GGA-PBEsol predicts that Hg₂Pb₃Se₅ (space group R3m) has a reciprocal of the direction-averaged inverse hole effective mass of 0.519 m_0.